1. La2Al3Si (Pmm2): HISS (remark: doubtful) average DOS within approximately ±0.2 eV of the Fermi level 0.315 states/eV per atom